Simulation summary

Within r²SCAN+rVV10, the reaction Ga-O + NH3 → Ga-NH2 + H-O of one molecule with one Ga-O bond in glassy InGaZnO4 (mean over 3 typical bonds) (remark: this method missed its lab check on reaction energies; a learned potential made the glass; the search is unsure in glasses with a metal; at some sites the attacked bond doesn't fully break; at some sites it includes a lasting rearrangement of the glass) is found to have a ΔE_rxn (vs. free molecule + empty glass, negative = favourable) of 1.76 eV.
Within optB88-vdW//rev-vdW-DF2, the loss of one N atom from adsorbed CH2N to the Al/Ru-terminated RuAl(110) surface, leaving CH2* and N* (remark: not checked against measurements) is found to have a reaction energy at infinite separation of the adsorbed species of 0.08 eV.
N2O(ads) → N2(ads) + O(ads) on Mo(110) at an O precoverage of 10.7 nm⁻² (1.12 nm² cell) was studied in r²SCAN+rVV10//rev-vdW-DF2 (remark: not checked against measurements; the layer rearranges into a higher form than its reference, and a lower one may exist; an adsorbed state may be short-lived; it may split as it lands; the layer has a lower arrangement that the search missed), where its reaction energy at infinite separation of the adsorbed species equals -3.12 eV.
Within RPBE//rev-vdW-DF2, the formation of TaNI3* and HI* from TaNI4* and H* on the nitrogen-terminated (10-11) facet of ε-TaN (remark: this method puts whole depositions too far uphill) is found to have a reaction energy at infinite separation of the adsorbed species of 0.93 eV.
Within rev-vdW-DF2, the reaction Al(CH3)Cl* → AlCl* + CH3* on Al-terminated Ni2Al3(10-11) (remark: this method puts whole depositions too far uphill) is found to have a reaction energy at infinite separation of the adsorbed species of -0.35 eV.
Within r²SCAN+rVV10//rev-vdW-DF2, the reaction Hf(MeCp)(CH3)* → Hf(MeCp)* + CH3* on Hf/N-terminated HfN(100) (remark: this method puts whole depositions too far uphill) is found to have a reaction energy at infinite separation of the adsorbed species of 0.68 eV.
Within optB88-vdW//rev-vdW-DF2, the reaction Ti(C6H6)2* → Ti(C6H6)* + C6H6* on N/Ti-terminated TiN(100) (remark: this method puts whole depositions too far uphill) is found to have a reaction energy at infinite separation of the adsorbed species of 0.05 eV.
the reaction CH3NC(CH)N* → CH3NCCH* + N* on Al/Cu-terminated θ-CuAl2(101) was studied in RPBE//rev-vdW-DF2 (remark: not checked against measurements; the surface itself rearranges), where its reaction energy at infinite separation of the adsorbed species equals 0.77 eV.
Within rev-vdW-DF2, Ni(CH3N(CH3)CH2CHN(CH3)CH3)Cl2* → NiCl2* + CH3N(CH3)CH2CHN(CH3)CH3* on Ni(111) (remark: this method puts whole depositions too far uphill) is found to have a reaction energy at infinite separation of the adsorbed species of 0.06 eV.
The reaction O-H* + O-Pd(acac)* → (O)2Pd* + Hacac (later ligand exchange; following O-H* + Pd(acac)2 → O-Pd(acac)* + Hacac; the grafted Pd is bonded to one O and one OH of the surface) on amorphous SiO2 with 4.1 OH per nm² (1.45 nm² cell) was studied in rev-vdW-DF2//r²SCAN+rVV10 (remark: not checked against measurements; may be largely strain; one patch of a glass that a learned potential made; the initial surface has a lower form), where its reaction energy to the separated products equals 3.29 eV and its reaction energy to the bound products, pre-desorption equals 0.72 eV.
Within ωB97M-V//r²SCAN+rVV10, the ligand transfer O* + PCl3 → O-PCl2* + Cl*, which hands Cl to a top Al atom (originally bonded to 3 O) on clean α-Al2O3(0001) surface (1.37 nm² cell) (remark: not checked against measurements; other bonds change too) is found to have an energy of the product relative to the separated reactants of -4.96 eV.
The reaction Sn-O + HCl → Sn-Cl + H-O of one molecule with one Sn-O bond in glassy SnO2 (at one 1.97 Å bond picked for a low product, with the attacked Sn bonded to 5 O, and the leaving O to 2 Sn at an angle of 142° to the bond) was studied in PBE0-D3(BJ) on r²SCAN+rVV10 geometries (remark: the same calculation in r2SCAN+rVV10 missed its lab check on reaction energies; a learned potential made the glass; other bonds change too; the search is unsure in glasses with a metal; the molecule falls apart with no barrier; the attacked bond doesn't fully break), where its ΔE_rxn (vs. free molecule + empty glass, negative = favourable) equals -0.72 eV.